Computed values

| Formula | System | Method | Remark | Result |
|---|---|---|---|---|
| α-cristobalite SiO2(101) with 4.9 single silanols per nm² | reaction O-SiH2(NHtBu)* + iPrOH → O-SiH2(OiPr)* + tBuNH2 (co-reactant's ligand exchange; following O-H* + SiH2(NHtBu)2 → O-SiH2(NHtBu)* + tBuNH2; the grafted Si is bonded to one O of the surface), 1.63 nm² cell | transition-state theory on HSE06-D3(BJ)//r2SCAN+rVV10 with a ωB97M-V cluster correction | r2SCAN+rVV10 missed its lab check on barriers; a higher saddle may lie on the way | log10 of the rate constant of crossing the barrier in s⁻¹ (from the adsorbed state, 100 °C) 1.3; log10 of the rate constant of crossing the barrier in s⁻¹ (from the adsorbed state, 200 °C) 3.5; log10 of the rate constant of crossing the barrier in s⁻¹ (from the adsorbed state, 300 °C) 5.0; log10 of the rate constant of crossing the barrier in s⁻¹ (from the adsorbed state, 400 °C) 6.0 |
| otherwise clean GaSb(110) surface | reaction SiH3* → SiH2* + H* (decomposition of an adsorbed fragment; the group's H moves to a surface Ga atom that is two bonds from its site, and its Si atom bonds to a surface Sb atom that is bonded to its site) at two bonded surface atoms (Ga-SiH3 and Sb-H), 1.58 nm² cell | transition-state theory on r2SCAN+rVV10 | this method missed its lab check on barriers | log10 of the rate constant of crossing the barrier in s⁻¹ (400 °C) 2.5; log10 of the rate constant of crossing the barrier in s⁻¹ (550 °C) 4.2; log10 of the rate constant of crossing the barrier in s⁻¹ (700 °C) 5.5 |